{"formula": "Sr2TiNbO6", "sg": "I4/m", "case": "Y substituting for Sr, 25% Y", "xc": "PBEsol", "lattice parameter along the a axis [Å]": 5.552, "unit cell dimension c [Å]": 7.908, "average nearest-neighbor distance at the 12-coordinate dopant site [Å]": 2.747, "volume change per atom [%]": -1.247}
{"formula": "WS2", "case": "neutral tungsten-on-sulfur antisite defect in a sheet, 36-site supercell", "xc": "PBE", "total spin moment ms of the cell [Bohr magnetons]": 2, "maximum spin magnetic moment on a single atom [Bohr magnetons]": 1.787}
{"formula": "Ta2WC3", "sg": "P21/m", "case": "neutral W-on-Ta antisite (site 2 of 2), 24-atom cell, from the pure elements", "xc": "PBE", "remark": "doubtful: it includes the strain energy of another functional's geometry", "ΔEf [eV]": 1.74}
{"formula": "(11-20) ordered NaCl0.8Br0.2 surface", "sg": "R-3m", "case": "8.0 Å thick film", "xc": "PBEsol", "valence band maximum below the vacuum level [eV]": 6.11}
{"formula": "(001) AlTaO4 surface", "sg": "C2/m", "case": "18.6 Å thick film", "xc": "PBE0@PBE", "E_vac − E_CBM [eV]": 2.15}
{"formula": "(100) Ti4CN surface", "sg": "I-4m2", "case": "4.2 Å thick film", "xc": "LDA", "remark": "doubtful: it includes the strain energy of another functional's geometry", "surface formation energy [J m⁻²]": 2.27}
{"formula": "ordered SnSe0.5S1.5", "sg": "P-3m1", "case": "neutral selenium-on-tin antisite defect (next to 4 S and 2 Se), 36-atom supercell, elemental reference states", "xc": "MACE-MPA-0+D3(BJ) (machine-learned potential)", "ΔEf [eV]": 2.03}
{"formula": "Ni", "observed": "saturation moment per atom 0.606 μB (fcc, 0 K)", "xc": "AM05", "total magnetic moment per atom [μB/atom]": 0.65}
{"formula": "ordered Ta0.25Nb0.75N", "sg": "Imm2", "case": "neutral vacancy on the nitrogen sublattice (next to 5 Nb and 1 Ta), 32-atom supercell, elemental reference states", "xc": "PBEsol", "ΔEf [eV]": 3.14}
{"formula": "ordered InTe0.5Se0.5", "sg": "P1", "case": "neutral vacancy on the tellurium sublattice (site 2 of 4), 32-atom supercell, elemental reference states", "xc": "optB88-vdW", "remark": "doubtful: it includes the strain energy of another functional's geometry", "ΔEf [eV]": 0.97}
{"formula": "(110) FeCoPt2 surface", "sg": "Pmmm", "case": "6.5 Å thick film", "xc": "PBEsol", "electron work function [eV]": 5.25}
{"formula": "NiAl7", "sg": "C2/m", "case": "neutral carbon interstitial defect, 32-atom supercell, elemental reference states", "xc": "PBEsol", "ΔEf [eV]": 1.37}